First-principles data

compound	symmetry	case	theory	remark	result
ilmenite-type cadmium metastannate	-	rhenium at the cadmium position, 1 in 8	DFT (PBEsol)	doubtful: the moment doesn't fit the electron count, so bands are partly filled on this k-mesh	total spin moment per cell 2.568 μB; largest local magnetic moment (spin contribution) 1.494 μB
AgNi2GaF8	Cmmm	neutral Ga-on-Ni antisite, 24-atom cell	r2SCAN meta-GGA	-	total spin moment per cell 5.087 μB; largest local magnetic moment (spin contribution) 1.685 μB
SnGe2C	#187	neutral germanium-site vacancy (next to 1 C), 32-atom cell	GAM	doubtful: the moment doesn't fit the electron count, so bands are partly filled on this k-mesh	total spin moment per cell 0.930 μB; largest local magnetic moment (spin contribution) 0.311 μB
Zr2Hf2SSe7	#156	neutral selenium-site vacancy (site 5 of 7), 48-atom cell	rVV10	doubtful: the moment doesn't fit the electron count, so bands are partly filled on this k-mesh	total spin moment per cell 1.151 μB; largest local magnetic moment (spin contribution) 0.132 μB
InMn2CuSe4	#121	neutral oxygen interstitial, 32-atom cell	optPBE-vdW	-	total spin moment per cell 0.000 μB; largest local magnetic moment (spin contribution) 4.007 μB
MnCuTe2	#115	cadmium at the manganese position, 25% Cd	LAK	doubtful: the smearing may have much effect on the result	total spin moment per cell 11 μB
Cd2Mg2S3Se	#8	neutral magnesium-site vacancy (next to 4 S), 32-atom cell	DFT (PBEsol)	doubtful: the moment doesn't fit the electron count, so bands are partly filled on this k-mesh	total spin moment per cell 1.036 μB; largest local magnetic moment (spin contribution) 0.241 μB
AlB2N3	#186	zinc at the aluminum position, 12.5% Zn	r2SCAN+rVV10	doubtful	total spin moment per cell 0.360 μB; largest local magnetic moment (spin contribution) 0.071 μB
Y2O2BrI	P4mm	Se substituting for Br, 1 in 4	SCAN+rVV10	-	total spin moment per cell 1 μB
monoclinic wolframite scandium niobate	-	zinc at the scandium position, 1 in 8	r2SCAN meta-GGA	-	total spin moment per cell 1 μB; largest local magnetic moment (spin contribution) 0.083 μB
Cu2Mg2Ba3Sb4	#164	neutral barium-site vacancy (9-fold site), 44-atom cell	DFT (PBEsol)	doubtful	total spin moment per cell 0.489 μB; largest local magnetic moment (spin contribution) 0.034 μB
half-Heusler TiPtGe	F-43m	Mo substituting for Ge, 1 in 8	PBEsol+SOC	-	total spin moment per cell 1.981 μB; largest local magnetic moment (spin contribution) 0.930 μB; largest absolute orbital contribution to an atom's magnetic moment 0.012 μB